Calculated properties

- La$_{3}$RuBi in Pm: r²SCAN+rVV10 formation energy -0.7 eV per atom
- In(SH)Se in Cmc2$_{1}$: r²SCAN+rVV10 formation energy -0.5 eV per atom
- CsZn₂SbBr₈ in No. 148: r²SCAN+rVV10 formation energy -1.1 eV per atom
- La$_{4}$CuAg in P4/mmm: DFT (r2SCAN) formation energy -0.1 eV per atom